Simulation summary

## hydroxylated m-HfO₂(1̄11) slab with 2.3 singly coordinated and 2.3 bridge-bonded OH groups per nm² of surface, Cl atom (bonded to Ge, and to Hf of the surface) of intact adsorbed GeCl4, at a coverage of 0.76/nm²
r2SCAN+rVV10 results
remark: at best metastable, as a reacted form is lower
length of the Cl–Ge bond: 2.42 angstrom
Cl–Hf bond length to the surface: 2.54 angstrom
height along the surface normal, measured from the adsorbate-free slab's topmost heavy atom: 1.0 angstrom